zincblende BN, N vacancy next to a Be atom occupying a B lattice site, charge +2, atom: B with 3 N at 1.46 to 1.47 Å, 1.9 Å from the defect by r2SCAN ΔSCF (remark: such values missed their lab check, which had only other elements) → B 1s core-level shift (CLS) referenced to the ideal bulk crystal 1.81 eV, initial-state component of the boron 1s XPS chemical shift, referenced to the defect-free host 2.09 eV, core-hole screening component of the boron 1s XPS chemical shift vs. the defect-free crystal -0.28 eV